Computed values

Calculations on OSc6Y2 (I4/mmm) with r2SCAN yield an energy of formation of -0.60 eV per atom. Calculations on Ta2MoIr (P4/mmm) with r2SCAN yield a volume of 16.3 Å³ per atom. Calculations on Cu2ScSe3 (C2/m) with r2SCAN yield an elastic constant (C46) of 3.7 GPa. Calculations on RbNa2PbF8 (P2/m) with r2SCAN shifted to the HSE06 gap yield a refractive index at long wavelengths of 1.44, an electronic permittivity of 2.07, a refractive index at 589 nm of 1.45, a birefringence at long wavelengths of 0.112, a birefringence at 589 nm of 0.130 and a Abbe number of 39. Calculations on Ge2InTe3 (Immm) with r2SCAN+rVV10 yield an energy of formation of -0.13 eV per atom. With r2SCAN+rVV10, we obtain for Bi6In8Sn (R-3) a mean Bader basin volume (In) of 28.5 Å³, a mean Bader basin volume (Sn) of 29.3 Å³ and a mean Bader basin volume (Bi) of 35.3 Å³. Calculations on GeNi8Rh2 (C2/m) with r2SCAN yield a net moment of 0.54 μB per atom. Calculations on Ce2Na3S6Y (C2/m) with r2SCAN yield an effective density of valence states at 300 K of 1.3e+21 per cm³, a distance to the next valence band of its spin of 0.00 eV and a distance to the valence top of the other spin of 2.05 eV. Calculations on GaNi8P2 (P-1) with r2SCAN yield a resistivity times mean free path along worst axis of 20.1 ×10⁻¹⁶ Ω m². With r2SCAN, we obtain for Li6ZnBr8 (Fm-3m) a volume of 21.8 Å³ per atom. With r2SCAN, we obtain for Ru3SiV2 (Cmmm) an elastic constant (C44) of 138 GPa, an elastic constant (C55) of 141 GPa and an elastic constant (C66) of 125 GPa. With r2SCAN+rVV10, we obtain for SeSi3Te4Y8 (R-3m) a shear modulus of 45.0 GPa, a Young's modulus of 111 GPa, a Poisson ratio of 0.23, a density of 5.33 g/cm³, a hydrostatic bulk modulus of 68.9 GPa and a universal anisotropy index of 0.76. With r2SCAN, we obtain for Al2AuMn (P4/mmm) a states at the Fermi level per eV per atom of its element (Mn 3d) of 0.63, a states at the Fermi level per eV per atom of its element (Au 5d) of 0.084 and a states at the Fermi level per eV per atom of its element (Al 3p) of 0.21. With r2SCAN+U, we obtain for BaSrFeO4 (Cmcm) an elastic constant (C11) of 215 GPa, an elastic constant (C12) of 73.3 GPa, an elastic constant (C13) of 48.4 GPa, an elastic constant (C22) of 184 GPa, an elastic constant (C23) of 71.9 GPa and an elastic constant (C33) of 214 GPa. Calculations on S2Sc6SiTe3 (C2/m) with r2SCAN yield a states at Fermi level with spin-orbit coupling of 0.47 per eV per atom. With r2SCAN, we obtain for OsO2 (Pa-3) a plasma frequency of 3.20 eV, a rms Fermi velocity of 2.85 ×10⁵ m/s and a resistivity times mean free path of 14.8 ×10⁻¹⁶ Ω m².